Fe4As5Te3 [P1] / r2SCAN / formation energy -0.10 eV per atom
Zn5O4F2 [Pnnm] / r2SCAN / B0 143 GPa